Calculated properties

compound; space group; system; theory; surface formation energy [J m⁻²]
ZnAlNO; Pca21; (100) surface, 5.5 Å film; r2SCAN+D3(BJ)-ATM; 1.64